First-principles data

Within r2SCAN molecular dynamics, the recoil ejection of Cl from the surface of H-terminated Si(100)-(2×1) (initially one H per dimer atom) with 5.1 H atoms per nm² replaced by Cl (kick along the outward normal to the Cl atom, which has 1 Cl-Si bond to the surface and is outermost, 1.18 nm² cell at 0 K, one trajectory after a recoil of 5.07 eV) is found to have an attractive force drawing Cl back to the surface after 10.16 fs of 2.68 eV/Å, an attractive force drawing Cl back to the surface after 22.5 fs of 2.37 eV/Å, an attractive force drawing Cl back to the surface after 37.9 fs of 1.87 eV/Å, an attractive force drawing Cl back to the surface after 55.5 fs of 1.11 eV/Å and an attractive force drawing Cl back to the surface after 81.9 fs of 0.40 eV/Å.

A gain peak (mostly the antisymmetric deformation of CH3 bonded to N; the lower in wavenumber of 2 such) in the infrared difference spectrum (after less before, reacting groups only, field normal to the surface, 20 cm-1 line width) of the step O-H* + SiMe2(NMe2)2 → O-SiMe2(NMe2)* + HNMe2 on hydroxylated monoclinic HfO2(-111), with 2.3 terminal OH and 2.3 bridging OH per nm² (1.3 nm² cell) was studied in r2SCAN+rVV10 (remark: not checked against measurements; the product may have lower forms), where its per-cell gain in infrared absorption intensity, given as that of one equally tall line equals 5.7 km/mol.

MeCHO adsorbed on Ru(0001), with a quarter layer of O in hcp hollows (2×2) (coverage 0.99 per nm², intact) was studied in r2SCAN+rVV10 (remark: not checked against measurements), where its adsorption energy E_ads (negative = exothermic) equals -1.21 eV.

Ru segregated to the coincidence interface between Cu(001) and TiN(001) (one solute atom per 0.83 nm², matched at 13:9 surface cells, rotated by 33.7°, TiN strained by 1.5% and 1.5%) was studied in r2SCAN (remark: not checked against measurements; an idealized interface, with no sites tried inside the TiN), where its energy change on moving the solute from a substitutional site in bulk Cu to the most stable segregation site equals -0.98 eV.

The (P_Si + V_Si) complex in zinc-blende SiGe (an ordered alloy, charge 0, spin 1/2, about C1 symmetry) was studied in DD-PBE0 on HSE06 geometries (remark: the ground state is unsure), where its combined contribution of all germanium atoms to the net spin magnetisation equals 0.64 electrons, its combined contribution of all phosphorus atoms to the net spin magnetisation equals 0.00 electrons and its combined contribution of all silicon atoms to the net spin magnetisation equals 0.36 electrons.

SiBrCl3 adsorbed on the Si-terminated TiSi(210) surface (b < c < a) was studied in rev-vdW-DF2, where its ΔZPVE on adsorption equals 0.01 eV, its net Bader charge of the adsorbate equals -0.10 e, its work function shift on adsorption at 1 adsorbate per 0.97 nm² equals -0.35 eV and its highest harmonic wavenumber of the adsorbate equals 584 cm⁻¹.

As on Zr's site in HfZrO4 (P-1) (an ordered alloy) was studied in HSE06, where its closest arsenic–oxygen distance, charge state +1 equals 1.80 angstrom, its distance of the As atom from the lattice site, charge +1 equals 0.26 angstrom, its closest arsenic–oxygen distance, charge state -1 equals 1.82 angstrom and its distance of the As atom from the lattice site, charge -1 equals 0.39 angstrom.

Within CCSD(T)//ωB97X-D3(BJ), the polar dissociation of an isolated SbOBr molecule to SbBr⁺ and O⁻ by electron impact (remark: not checked against measurements) is found to have a thermochemical threshold Eth(0 K) of 11.32 eV.

The reaction Si-H + H2 → Si-H + H2 of one molecule with one Si-H bond in hydrogenated a-SiC containing 42 atom % H (Si40C44H60 supercell) (at one 1.48 Å bond picked as typical, with the attacked Si bonded to H at 1.48, C at 1.84, C at 1.88 and C at 1.95 Å, and the leaving H to 1 Si) was studied in r2SCAN+rVV10 (remark: the glass is a bond-switching model), where its ΔZPE of the pre-reaction complex (vs. free molecule + bare glass) equals 0.08 eV.

gaseous Mo(C6H6)(CO)2⁺ (doublet, cation of: (benzene)dicarbonylmolybdenum) was studied in B2GP-PLYP-D3(BJ)//ωB97X-D3(BJ), where its ΔE_elec (quartet − doublet) equals 0.47 eV.

the aqueous cleavage of the Si-As bond of Si(OH)3-AsH2 (a cluster model of arsenic-doped silicon) by F⁻ (3 further explicit waters, etchant at 1 mol/L, associative path) was studied in ωB97M-V/C-PCM//B3LYP-D4 (remark: this method missed its lab check), where its complexation free energy at 25 °C (reactant complex minus separated reactants) equals 4.0 kJ mol⁻¹, its Gibbs free energy of the first transition state (Si-F bond formation) relative to the separated reactants at 25 °C equals 34.7 kJ mol⁻¹, its free energy of intermediate 1 (adduct) at 25 °C with respect to the separated reactants equals 18.3 kJ mol⁻¹, its ΔG of the second intermediate vs. separated reactants (bond broken, new group bound to the center, 25 °C) equals -20.3 kJ mol⁻¹, its Gibbs free energy of TS3 (H transfer) relative to the separated reactants at 25 °C equals -2.0 kJ mol⁻¹ and its ΔG of the product complex vs. separated reactants (25 °C) equals -46.8 kJ mol⁻¹.

Within LC-ωPBE-D3(BJ)/SMD//B3LYP-D4 with no outer waters, the aqueous half-reaction [MoO3F2(H2O)]²⁻ + H⁺ + e⁻ ⇌ [MoOF2(OH)3]²⁻ (remark: the same calculation in ωB97M-V/SMD missed its lab check; the method's mean absolute error on like measurements is 0.44 V) is found to have a standard half-cell reduction potential versus SHE of 0.26 V.

Within LAK with a full core hole on r2SCAN geometries, an O atom (neighbours Ga at 1.80 Å (which has 4 O), Ga at 1.85 Å (4 O), Zn at 2.06 Å (4 O); 3.22 Å from the defect) at an O vacancy (charge +2; the missing O was bonded to 2 Ga and 1 Zn; nearest metals Ga at 1.8 Å, Zn at 2.0 Å, Ga at 2.7 Å, Zn at 3.0 Å and Zn at 3.5 Å) in amorphous mixed oxide of indium, gallium and zinc in the atomic proportions 1:3:6 (remark: such values missed their lab check; a learned potential made the glass; includes a lasting rearrangement of the glass) is found to have an O K-edge NEXAFS onset shift referenced to the same atom without the defect of -0.79 eV and an O K-edge absorption centroid shift relative to the same atom without the defect of -0.24 eV.

gaseous SbH2Br⁻ (doublet, anion of: bromodihydridoantimony) was studied in ωB97X-D3(BJ), where its Hirshfeld charge on Sb equals -0.17 e, its Hirshfeld partial charge on each hydrogen atom equals -0.09 e, its Hirshfeld charge on Br equals -0.66 e, its Hirshfeld spin population on the Sb atom equals 0.76, its Hirshfeld spin population per H atom equals 0.02 and its Hirshfeld spin population on the Br atom equals 0.21.

Within rev-vdW-DF2 on r2SCAN+rVV10 geometries, isolated Al atom on free-standing monolayer 1H-MoS2 stretched biaxially by 6%, with two closest-spaced S vacancies on opposite faces (remark: not checked against measurements; leaving the opening costs more) is found to have an activation energy for penetration of the sheet from the site where it lands of 1.06 eV and a cross-layer diffusion barrier from the global-minimum site of 1.15 eV.

Within ωB97X-D3(BJ), gaseous MnO2Cl⁺ (doublet, cation of: chlorodioxomanganese) is found to have a centre-to-ligand Mn–O distance of 1.571 angstrom, an interatomic distance d(Mn-Cl) of 2.017 angstrom, a Cl–Mn–O angle of 120 degrees and an angle subtended at Mn by two O atoms of 117 degrees.

An N atom (in N2; bonded to N, and to Cu of the surface) of reacted N2O (split into N2 (on Cu) and O (on Cu)) on bare Cu(111) (coverage 1.14 per nm²) was studied in r2SCAN ΔSCF on r2SCAN+rVV10 geometries (remark: other products may be lower), where its N 1s BE (vs. EF, one-point calibration to experiment) equals 400.67 eV.

A Ga atom (neighbours O at 1.85, 1.86 and 1.93 Å; H at 1.54 Å; nearest metal Zn at 3.15 Å; 1.54 Å from the defect) at an O vacancy holding one H (charge +1; as H on metal; the missing O was bonded to 2 Ga and 2 Zn; nearest metals Ga at 1.7 Å, Zn at 2.5 Å, Zn at 2.7 Å, Zn at 3.4 Å and Ga at 3.6 Å) in amorphous Ga-Zn mixed oxide with a molar Ga-to-Zn ratio of 1:2 was studied in LAK on r2SCAN geometries (remark: such values missed their lab check; a learned potential made the glass; includes a lasting rearrangement of the glass), where its C_Q(⁷¹Ga) equals -28.4 MHz and its asymmetry parameter η of the electric field gradient tensor equals 0.36.

Within optB88-vdW//r2SCAN+rVV10, the reaction MoO2Cl2 → MoO2Cl* + Cl* at a full inhibitor layer of acetic acid (bound by AcOH → C2H3O* + O* + ½ H2; 3.9 per nm²) on bare Mo(110) (1.54 nm² cell) (remark: not checked against measurements) is found to have a reaction energy from the separated reactants to the adsorbed products of -1.22 eV.

Within optB88-vdW//rev-vdW-DF2, cyclo[CCH2CH2CHCCH2CH2CH] adsorbed on Ir(111) (remark: the same calculation in rev-vdW-DF2 missed its lab check) is found to have a reaction energy of formation from gaseous CH4 and gaseous H2 of 6.39 eV.

Within r2SCAN on HSE06 geometries, B on Si's site next to interstitial Cu in α-quartz SiO2 (P3221) (charge +1, spin 1/2, about C1 symmetry, nucleus: B with 4 O at 1.39 to 1.59 Å and 1 Cu at 2.53 Å, part of the defect, 2.53 Å from the atom with the most spin) (remark: in a test radical the isotropic part was over 25% off the all-electron value) is found to have an isotropic ¹¹B hyperfine coupling constant of -3.73 MHz and an axial part b of the boron-11 hyperfine tensor (where A∥ = a + 2b) of 1.19 MHz.

the reactant complex for gas-phase oxidative addition of SiH2Cl2 to Mo(CO)5 to give Mo(SiH2Cl)Cl(CO)5 (singlet) was studied in PW6B95-D3(BJ)//ωB97X-D3(BJ) (remark: not checked against measurements), where its enthalpy relative to the separated reactants at 298 K equals -75.3 kJ mol⁻¹.

the AsS⁻ + S dissociation channel of electron attachment to an isolated AsS2 molecule was studied in ωB97M-V//ωB97X-D3(BJ) (remark: not checked against measurements), where its thermochemical threshold Eth(0 K) equals 0.90 eV.

Within ωB97M-V/SMD//B3LYP-D4 with no outer waters, the aqueous conversion of [CoCl2(H2O)4] (octahedral, quartet) to [CoCl2(H2O)2] (tetrahedral, quartet) (balanced by liquid water) (remark: not checked against measurements) is found to have a standard ΔG at 25 °C of 2.2 kJ mol⁻¹.

perovskite BaTiO3 with 1 Y_Ti and 1 Nb_Ti substitutions in 8 formula units (lowest arrangement found, stress-free, space group Cm, pseudocubic axes a ≤ b ≤ c) was studied in r2SCAN+rVV10 (remark: this method missed its lab check; the cell is polar, so this may be a frozen ferroelectric's response), where its soft TO mode frequency for E ∥ a equals 148 cm⁻¹, its soft-mode frequency ωs in the b direction equals 148 cm⁻¹, its ω_soft (E ∥ c) equals 162 cm⁻¹, its relative weight of the soft mode in the phonon part of the permittivity (E ∥ a) equals 0.09, its b-axis soft-mode contribution normalized to the b-axis ionic dielectric constant equals 0.09 and its Δε_soft/ε_ion along c equals 0.28.

the substitution step from [MoO3(OH)]⁻ to [MoO2(O2)(OH)]⁻ in water (H2O2 consumed, H2O released) (ligand, in any protonation state: peroxide) was studied in PBE0-D3(BJ)/SMD//B3LYP-D4 with 12 explicit outer waters (remark: not checked against measurements, and ωB97M-V/SMD's mean absolute error on binding constants is 1.8 log units), where its log K value for the reaction at 25 °C equals 2.7.

Within PBE0-D3(BJ)//ωB97X-D3(BJ), the dissociation of an isolated ZnI2 molecule into ZnI and I⁻ upon capture of a free electron (remark: not checked against measurements) is found to have a thermochemical threshold Eth(0 K) of 0.20 eV.

the second intermediate in the aqueous cleavage of the Si-N bond of Si(NHSiH3)(OH)2-NHSiH3 (a cluster model of silicon nitride) by acid hydrolysis with H3O⁺ (3 further explicit waters, etchant at 1 mol/L, associative path; at this point: adduct) was studied in ωB97M-V/SMD//B3LYP-D4, where its Wiberg bond order (WBO) of the silicon–nitrogen bond to the leaving group equals 0.69, its IAO partial charge of the central Si equals 1.80 e and its IAO-derived partial atomic charge on the N being displaced equals -1.15 e.

Within DD-PBE0 on HSE06 geometries, the Zn_Ga defect in β-Ga2O3 (C2/m) (charge 0, spin 1/2, on the Ga site with 4 O at a mean 1.84 Å, about Cs symmetry, nucleus: Ga with 6 O at 1.93 to 2.14 Å, 4.7 Å from the atom with the most spin, mean of 2 alike) (remark: the isotropic part lacks core polarization) is found to have an A_iso(⁶⁹Ga) of -3.40 MHz and a Ga-69 dipolar hyperfine constant A_dip (A∥ = A_iso + 2A_dip) of 0.31 MHz.

Within HSE06, Ca on Si's site in β-Si3N4 (P63/m) (charge -2) (remark: its small supercell probably lowers the symmetry) is found to have a Ca–N distance to the 2 nearest N neighbors of 2.11 angstrom, a Ca–N bond-stretching force constant (2 nearest N neighbours) of 12.1 eV/Å², a Ca–N distance (3rd to 4th nearest N atoms) of 2.13 angstrom and a spring constant for stretching between calcium and the 3rd to 4th closest nitrogen atoms of 11.0 eV/Å².

InGaZnO4 (R3m) with La on 25% of the Zn sites (3.1×10²¹ cm⁻³) (crystal with Ga and Zn in separate layers, periodic array of neutral dopants, at the undoped r2SCAN lattice) was studied in r2SCAN (remark: not checked against measurements), where its mean normal strain (εxx + εyy + εzz)/3 on freeing the cell equals 2.050 %, its Δc/c upon cell relaxation equals 3.867 %, its strain normal to the c axis if the cell were allowed to relax equals 1.142 %, its doping-induced linear strain coefficient β (ε = βN) equals 6.69 Å³ and its calculated band gap change due to dopant-induced lattice strain alone equals -0.283 eV.

Within HSE06, the (312) twin boundary in rutile SnO2 (remark: not checked against measurements; a lower structure may exist; may depend on the cell's size) is found to have a grain boundary energy of 2.010 J m⁻².